DFT results

r2SCAN+SOC gives the (100) surface of Zr8Cu (I4/mmm) (18.9 Å film) a workfunction of 3.4 eV. DFT (LDA) predicts that the (10-10) surface of In5Sn (R32) (6.6 Å film) has a workfunction of 4.0 eV. DFT (r2SCAN) predicts that the (100) face of LaPd2Sb2 (P4/nmm, #129) (9.3 Å film) has a workfunction of 4.2 eV. r2SCAN+rVV10 predicts that the (110) surface of Ag3CuAl3 (I4mm) (10.5 Å film) (remark: doubtful: the k-mesh, or the interpolation on it, may be too coarse) has a workfunction of 4.5 eV. N12 gives the (010) face of SrSn2Te3 (C2/m, #12) (6.8 Å film) a workfunction of 4.6 eV. hybrid DFT (HSE06) gives the (100) surface of BaPdGeSi2 (I4mm) (4.4 Å film) a workfunction of 3.5 eV. DFT (r2SCAN) gives a (100)-cut slab of Fe4Pt2Pd2Ni (about 11 Å thick (on the ordered crystal's own axes), with Mn for the outermost Pd) a workfunction of 4.1 eV. BEEF-vdW gives the (001) surface of Sr8Ca (I4/mmm) (11.8 Å film) a workfunction of 2.7 eV.